Formula & System & Method & Remark & Result \\
\hline
Al-doped tetragonal (P42/nmc) HfO$_2$ with Al on 12.5% of cation sites and compensating vacancies on 3.12% of O sites & Hf$_{28}$Al$_4$O$_{62}$ SQS supercell, one configuration, matched to the polar phase's (001) plane at +2% biaxial strain, own lowest-energy orientation & DFT (LDA) & the same calculation in r2SCAN+rVV10 missed its lab check; the tetragonal cell is distorted, and is tetragonal only on average & mean static permittivity (at fixed strain) 27.7; static permittivity normal to the film (at fixed strain, with its fourfold axis in the film's plane) 28.8; lowest principal static permittivity (at fixed strain) 18.7; middle principal static permittivity (at fixed strain) 25.2; highest principal static permittivity (at fixed strain) 39.1 \\
perovskite SrHfO3 with 1 Sr for Hf and 1 O vacancy in 8 formula units & lowest arrangement found, stress-free, space group P1, pseudocubic axes a ≤ b ≤ c, single domain at 0 K and fixed strain & DFT (LDA) & the same calculation in r2SCAN+rVV10 missed its lab check & mean static permittivity 26.9; static permittivity along a 26.0; static permittivity along b 28.2; static permittivity along c 26.5 \\